Crystal, Space group, System, Functional, Mean atomic volume [Å³ per atom]
NbRu₂, Fd3̄m, -, PET-OMat-S (machine-learned potential), 15.7
ScGaP₂O₈, P4̄, (001) plane strained biaxially by +1%, GGA-PBEsol, 17.4